| crystal | symmetry | system | functional | result |
|---|---|---|---|---|
| ErNi₂ScO₅ | P-1 | - | r²SCAN+U | formation energy -2.73 eV per atom |
| Ba₂NbMoO₆ | I4₁/amd | double counting: following, bands: r2scan, kelvin: 600 | r²SCAN+DMFT at 600 K | magnetic ions' share of the states at the poorer edge of the gap by DMFT, taken as 0 if there is no gap or a wide band sets it 46 % |
| SrCaAu2As2 | P-62m | - | r²SCAN+rVV10 | volume 21.8 Å³ per atom |
| CuSe (copper monoselenide) | R-3m | - | r²SCAN+rVV10 | calculated band gap 0.00 eV |
| Zr₂MoMn₂Fe | Cmcm | - | r²SCAN | bulk modulus 125 GPa |
| SrInRuO₅ | P2₁2₁2₁ | - | r²SCAN | energy above competing phases 33 meV/atom |
| V₂Te₃ | C2/m | - | r²SCAN+rVV10 | net magnetic moment 0.00 μB per atom |
| CuFe₂O₄ (copper(II) ferrite) | Imma | transition: Néel | r²SCAN linear response | mean-field Néel temperature by linear response 1079 K; Curie-Weiss temperature by linear response -1117 K |